First-principles data

RPBE predicts that orthorhombic ordered Ge0.5Si0.5O2 (Cmmm) (+2% biaxial strain in the (100) plane) has an energy relative to the unstrained cell of 13.06 meV/atom and a mean in-plane stress, positive in tension of 11.06 GPa.
Tersoff (force field) gives cubic ZnO (zinc monoxide) (F-43m) (+1% biaxial strain in the (111) plane) an energy relative to the unstrained cell of 1.620 meV/atom and a mean in-plane stress, positive in tension of 2.204 GPa.
PBEsol gives monoclinic Sc3InGa2N6 (Cm) (+1.5% biaxial strain in the (001) plane) an energy relative to the unstrained cell of 3.991 meV/atom and a mean in-plane stress, positive in tension of 3.757 GPa.
SevenNet-0 (machine-learned potential) predicts that Ca7La (P-6m2) (-3% biaxial strain in the (0001) plane, other dimensions held) has an energy relative to the unstrained cell of 10.06 meV/atom and a mean in-plane stress, positive in tension of -1.365 GPa.